Computed values

amorphous In2O3, reaction In-O + HBr → In-Br + H-O of one molecule with one In-O bond, at one 2.07 Å bond picked for a low transition state and for a low product, with the attacked In bonded to 5 O, and the leaving O to 3 In at angles of 93° and 115° to the bond, in the product
functional: r²SCAN+rVV10
remark: a learned potential made the glass; other bonds change too; the molecule splits at another bond first; the attacked bond doesn't fully break
Bader charge on the attacked In atom: 1.88 e
net atomic charge of the leaving O from Bader analysis: -1.32 e
Bader effective charge of the Br atom originating from the molecule: -0.60 e
QTAIM charge of the transferred H atom: 0.62 e

HfO2 (space group Pca21), N on O's site, on the O site with 3 Hf neighbours at a mean 2.10 Å, net spin 1 μB at charge +4 and 0 μB at charge +3
functional: HSE06
remark: it has rearranged away from the named sites; one charge is never the lowest (negative U)
generalised configuration coordinate offset ΔQ between the +4 and +3 charge states: 2.92 amu^½ Å
peak atomic displacement for the +4/+3 charge-state pair: 0.18 Å

the aqueous oxidation of the Si-Si bond of SiH(SiH3)2-SiH3 (a cluster model of silicon) by H2O2, 2 further explicit waters, etchant at 1 mol/L, an alternative to the lowest path found, one-step oxidation
functional: LC-ωPBE-D3(BJ)/SMD//B3LYP-D4
remark: this method missed its lab check
overall free-energy barrier ΔG‡ (25 °C, largest climb from the reactants or any earlier minimum): 154.7 kJ/mol

dissociation of SiHF₃* into SiF₃* and H* on the Si-terminated HfSi(210) surface (lattice parameters b < c < a)
functional: r²SCAN+rVV10//rev-vdW-DF2
remark: not checked against measurements
ΔEr (each adsorbed species calculated separately): 0.07 eV

epitaxial Al₀.₂₅Ga₀.₇₅N constrained to the in-plane lattice of its GaN(0001) substrate, Ga atom (bonded to 3 N at 1.93 to 1.94 Å; 2.0 Å from the defect's centre; 3.6 Å into the GaN from the interface at the Ga face (0001) of GaN) at an N vacancy (charge +1; 4.2 Å into the GaN from the interface at the Ga face (0001) of GaN) in a stack
functional: HSE06 ΔSCF
remark: atoms' shifts narrowly missed their lab check; one small model of the interface; the alloy is an ordered stand-in
Ga 2p core-level shift (CLS) from the mean binding energy inside the GaN in the absence of the defect: 0.63 eV

interstitial Cl in the subsurface of Si/Ti-terminated Ti₅Si₃(0001), most stable subsurface site at depths of 2.15 to 4.3 Å, 2.1 Cl per nm²
functional: rev-vdW-DF2
height of Cl relative to the top atomic plane of the clean surface: -3.80 Å
distance between Cl and the closest Ti atom: 2.37 Å
Bader charge on Cl: -1.05 e

CO/NiAl(100) adlayer system with Al termination, cell cross-section 1.0 nm^2
functional: rev-vdW-DF2
remark: at best metastable in rev-vdW-DF2; a forced packing, past saturation
Φ(θ = 14.1 nm⁻²): 5.84 eV
average net Bader charge on each adsorbate at 14.1 nm^-2: -0.70 e
Φ(θ = 16.1 nm⁻²): 6.40 eV
average net Bader charge on each adsorbate at 16.1 nm^-2: -0.56 e

hydrogenated amorphous SiC with 42 atomic percent hydrogen (simulated as Si₄₀C₄₄H₆₀), reaction Si-H + H2S → Si-SH + H2 of one molecule with one Si-H bond, for a 1.48 Å Si–H bond picked as representative, Si environment 1 H + 1 C + 2 Si, leaving H attached to 1 Si
functional: rev-vdW-DF2 on r²SCAN+rVV10 geometries
remark: barely checked against measurements; the glass is a bond-switching model; probably about 0.2 eV too low, to judge by coupled cluster on molecules
E(TS) − E(free molecule) − E(empty glass): 2.30 eV
activation barrier ΔE‡ referenced to the molecule's most stable precursor state at the bond: 2.19 eV